Computed values

According to r²SCAN+rVV10, the (011̄2) surface plane of CsSbP₂S₆ (P3) (remark: perhaps lowered by a distortion) has a surface energy of 0.3 J/m².

At the r²SCAN+rVV10 level, the (1 0 1) surface plane of SiP₄Se₂ (P1̄) shows a surface energy of 0.6 J/m².

At the r2SCAN level, the (10-17) surface of BaPt2Cu (R-3m) shows a surface energy of 1.0 J/m².

According to r2SCAN, the (0 1 0) surface plane of vanadium manganese cobalt germanide (VMn₂Co₃Ge₃) (Pnma) has a surface energy of 1.8 J/m².

At the r²SCAN+rVV10 level, the (10-11) surface of GaAl4Sb5 (R3m) (remark: may be polar) shows a surface energy of 0.9 J/m².

At the r2SCAN level, the (1 0 1̄) surface plane of palladium platinum phosphide (PdPtP₄) (P2₁/c) shows a surface energy of 1.7 J/m².

According to r²SCAN+rVV10, the (2 1 1) surface plane of scandium bismuth telluride (Sc₂BiTe) (Pbcm) has a surface energy of 1.0 J/m².

At the r2SCAN level, the (121) surface of MgCoRhS4 (Imma) (no spin) shows a surface energy of 1.0 J/m².